Li2Mg2Ni2IrO8 (space group Cmm2) | r2SCAN+U | G 74 GPa | Young modulus 186 GPa
BiCdLi (space group Pnma, #62) | r2SCAN+rVV10 | G 9 GPa | Young modulus 26 GPa
Al3RhO6 (space group R3) | r²SCAN | G 138 GPa | Young modulus 349 GPa
Fe6GaIr7 (space group R-3, #148) | r²SCAN | G 99 GPa | Young modulus 263 GPa
MoMn4C2 (space group C2/c) | r²SCAN | G 75 GPa | Young modulus 193 GPa
La3Mn2C3 (space group I4/mmm) | r²SCAN | G 47 GPa | Young modulus 119 GPa
Al2Mn6NbTi3 (space group P3m1, #156) | r²SCAN | G 82 GPa | Young modulus 185 GPa
Al2BO6V (space group Pnma, #62) | r2SCAN+U | G 137 GPa | Young modulus 341 GPa
Ag4Cu5O10 (space group P-1) | r²SCAN | G 18 GPa | Young modulus 49 GPa
Cu2Nb (space group P6/mmm, #191) | r²SCAN | G 89.2 GPa | Young modulus 230 GPa
Bi4CaFr4RaSr2 (space group Pmn2_1, #31) | r2SCAN+rVV10 | G 10 GPa | Young modulus 25 GPa
B2C2Ti3 (space group R-3m, #166) | r²SCAN | G 223 GPa | Young modulus 519 GPa